Calculated properties

PBEsol at r2SCAN's lattice run on zincite (zinc monoxide), Cu_Zn-Na_Zn associate, charge 0, Cs symmetry finished: mean Na–O distance (defect Na to 4 O neighbours) = 2.201 Å